[DFT (r2SCAN)] hexagonal Ta₅Si₃, neutral interstitial N, 32-atom host supercell: D(E) averaged from about 0.4 eV below to about 0.4 eV above EF = 0.434 states/eV per atom